At the r2SCAN+rVV10 level, trigonal Pa<sub>3</sub>IBr<sub>7</sub> (P3m1) shows a magnitude of the Pa spin magnetic moment with spin-orbit coupling of 1.10 μ_B and a total spin magnetization with SOC of 4.86 μB per formula unit.